Computed values

formula & functional & grain boundary excess volume [angstrom] & grain boundary specific resistivity [fΩ m²] \\
\hline
Σ9(221) Mo GB + O_Mo (loose site) & r²SCAN & 0.915 & 1.069 \\